DFT results

BaZn4O5 in Pmn21
functional: r2SCAN
E_form: -1.79 eV atom⁻¹

Ga2O5Se in P1
functional: r²SCAN+rVV10
E_form: -1.61 eV atom⁻¹

Zn2HfMg in Pmm2
functional: r2SCAN
E_form: -0.20 eV atom⁻¹

CoRh2 in Pnma
functional: r2SCAN
E_form: 0.01 eV atom⁻¹

Co5Y4NaC5 in P42/m
functional: r2SCAN
E_form: -0.13 eV atom⁻¹

Ti2ZrC in Cmcm
functional: r2SCAN
E_form: -0.53 eV atom⁻¹

RuY2NaO6 in P21/c
functional: r2SCAN
E_form: -2.65 eV atom⁻¹

ZrCu2O4 in P-1
functional: r2SCAN
E_form: -1.98 eV atom⁻¹

In5Au4Hf3 in P-43m
functional: r2SCAN
E_form: -0.40 eV atom⁻¹

Al3CoCr4 in P4/mmm
functional: r2SCAN
E_form: -0.21 eV atom⁻¹

Nb2TiCaN5 in P21/m
functional: r2SCAN
E_form: -1.39 eV atom⁻¹

ScBi2LaO6 in P21
functional: r²SCAN+rVV10
E_form: -2.56 eV atom⁻¹

AlB8 in R-3m
functional: r2SCAN
E_form: 0.26 eV atom⁻¹

YCuNiS4 in P21/m
functional: r²SCAN+rVV10
E_form: -1.07 eV atom⁻¹

AlScSe3 in P21/m, no spin
functional: r²SCAN+rVV10
E_form: -1.47 eV atom⁻¹

Hf2ZnCaN4 in P63mc
functional: r2SCAN
E_form: -1.47 eV atom⁻¹

Al3CO2 in P1
functional: r²SCAN+rVV10
E_form: -1.85 eV atom⁻¹

CoBaTe3 in Pbcm
functional: r2SCAN
E_form: -0.75 eV atom⁻¹

Ba3SiSe5 in I4/mcm
functional: r2SCAN
E_form: -1.83 eV atom⁻¹

WSrBS5 in P-1
functional: r2SCAN
E_form: -1.08 eV atom⁻¹

Al3Pd4Sc in R-3m
functional: r2SCAN
E_form: -0.92 eV atom⁻¹

CsCu3TiSe4 in P21/m
functional: HSEsol
E_form: -0.91 eV atom⁻¹

GaCoCr2 in Immm
functional: r2SCAN
E_form: -0.06 eV atom⁻¹

SnTiFeO6 in P2/m
functional: r²SCAN+U+rVV10
E_form: -2.17 eV atom⁻¹

Si2CO6 in Imma
functional: r2SCAN
E_form: -2.45 eV atom⁻¹

Rh2Co2Fe in P4/m
functional: r2SCAN
E_form: -0.02 eV atom⁻¹

NaSc2O2(PO4) in P-1, no spin
functional: r²SCAN+rVV10
E_form: -3.18 eV atom⁻¹

Ga2ScN3 in Imm2
functional: r2SCAN
E_form: -0.79 eV atom⁻¹

NiAs-type CrSe in P63/mmc
functional: r2SCAN
E_form: -0.69 eV atom⁻¹

OsTm4Te3 in I4/mmm
functional: r²SCAN+rVV10
E_form: -1.04 eV atom⁻¹

ZnRb5GeBr3 in P4/mmm
functional: r2SCAN
E_form: -1.19 eV atom⁻¹

SrCu2F6 in C2/c
functional: r²SCAN+rVV10
E_form: -2.67 eV atom⁻¹